| Compound | System | Functional | Remark | Isotropic ²⁹Si hyperfine coupling a [MHz] | Axial ²⁹Si hyperfine coupling b (A∥ = a + 2b) [MHz] |
|---|---|---|---|---|---|
| silicon-I | Hf at an interstitial site, charge 0, spin 1, about C3v symmetry, nucleus: Si with 4 Si at 2.31 to 2.46 Å and 1 Hf at 2.52 Å, 2.52 Å from the atom with the most spin, mean of 3 alike | PBEsol on HSE06 geometries | the ground state is unsure; sensitive to the k-mesh; the isotropic part lacks core polarization | -18.9 | -0.33 |